Computed values

monolayer MoSe2 on a polar monolayer of α-In2Se3-type In2S3, 2×2 on √3×√3 cells, rotated by 30°, the polar layer strained to fit, as the polar layer's dipole switches from away from MoSe2 to toward it by HSE06-D3(BJ) on r2SCAN+rVV10 geometries (remark: not checked against measurements) -> change in the vacuum electrostatic potential offset V_top − V_bottom 3.316 V